First-principles data

DFT-r2SCAN predicts that a Zn atom (bonded to 4 O; 2.65 Å from the defect) at interstitial H (charge -1; as a hydroxyl; nearest metals Zn at 2.2 Å, Zn at 2.4 Å, Zn at 2.5 Å, Zn at 2.5 Å and Zn at 2.6 Å) in a-In-Zn-O (cation ratio In:Zn = 1:2) (remark: not checked against measurements; a learned potential made the glass; it may ionize in a larger cell; metals trap two of the electrons, and in HSE06 such forms are almost never as stable as charge +1; includes a lasting rearrangement of the glass; without the cell's charged background, about 0.2 eV higher per unit of positive charge; with the core hole its sign may differ) has an initial-state Zn 1s core-level binding energy shift relative to the Zn average in the defect-free film of 0.05 eV and a Zn 1s binding energy shift in the initial-state approximation, relative to the same atom without the defect of 0.30 eV.

LC-ωPBE-D3(BJ)/SMD//B3LYP-D4 predicts that the wet-chemical step in which aqueous OH⁻ breaks the Si-Cl bond on post-halogen-etch silicon (modeled as the cluster Si(SiH₃)₃-Cl) (4 further explicit waters, etchant at 1 mol/L, associative path) (remark: this method missed its lab check; no saddle was found, so a constrained structure stands in for it) has a Gibbs energy of activation Δ‡G for TS1 measured from the isolated reactants (formation of the Si-O bond, 25 °C) of 33.3 kJ/mol.

DFT-HSE06 gives Se on As's site in Al2SbAs (P-4m2) (an ordered alloy) (remark: this method missed its lab check) a highest thermodynamically stable charge state of 1 e and a lower end of the stable charge-state range of 0.00 e.

harmonic transition-state theory on RPBE//rev-vdW-DF2 predicts that the reaction Ta(CH3O)5(NH3)* → Ta(CH3O)5(NH2)* + H* on N-terminated ε-TaN(10-11) (remark: the barrier may be too low, as DFT didn't follow the whole path) has a log10 kf(200 °C) in s⁻¹ of 2.2, a log10 kf(300 °C) in s⁻¹ of 4.0, a log10 kf(400 °C) in s⁻¹ of 5.3 and a log10 of the reverse rate constant in s⁻¹ at 300 °C, per site at unit coverages of 3.1.